BaCu [P6₃/mmc]; PBE; formation enthalpy -0.08 eV per atom
Ba2YNbO6 [Fm-3m], -2% biaxial strain in the (111) plane; LAK; average electron effective mass 0.73 m0
AlCu [R3̄m], -1.2% uniaxial strain along [0001]; PET-OMat-S (machine-learned potential) (remark: without LO-TO splitting); highest Γ-point phonon frequency 308 cm-1
Y₃Sc₂Ga₃N₈ [Cm]; r²SCAN+rVV10; formation enthalpy -1.42 eV per atom
YScSi2O7 [C2]; GW (G0W0 from PBE); calculated smallest direct gap 7.628 eV
HfNb₃Si₄ [Pm], -1.2% uniaxial strain along [100]; PET-OMat-S (machine-learned potential); volume 15.8 A^3/atom
Ru3Ir2Co [P-3m1]; PET-OMat-S (machine-learned potential); volume 13.7 A^3/atom
ordered Cd₀.₅Zn₀.₅O [R3m], +1% biaxial strain in the (0001) plane; PBE; strain energy E_s 1.266 meV per atom; avg. in-plane stress (+ = tension) 1.494 GPa